Simulation summary

DFT (PBEsol) gives RbLaCuO3 (Imm2) (at 2 GPa) an atomic volume of 15 Å³ per atom. DFT (PBE) gives ScNiO3 (P4mm) (at 3 GPa) a calculated bandgap energy of 0.0 eV. LAK predicts that NiGeS2 (P-3m1) (on the lattice of NiPtS2) has a calculated bandgap energy of 0.0 eV. SevenNet-l3i5 (machine-learned potential) gives HfTi3Se5O3 (Pmm2) a lowest zone-centre optic mode frequency (negative when imaginary) of -124.4 cm-1.